DFT results

HF adsorption on Ge(100)-2×1 with a single H on each atom of every dimer, undissociated, 0.78 molecules/nm² by r²SCAN+rVV10 (remark: not checked against measurements) → adsorption energy, defined as E(adsorbate/surface) − E(surface) − E(free adsorbate) -0.24 eV
aniline adsorbed on bare Si0.5Ge0.5(100), with buckled dimers (p(2×2)), undissociated, 0.82 molecules/nm² by RPBE-D3//r²SCAN+rVV10 (remark: the same calculation in r2SCAN+rVV10 missed its lab check; one random arrangement of the alloy) → adsorption energy, defined as E(adsorbate/surface) − E(surface) − E(free adsorbate) -1.25 eV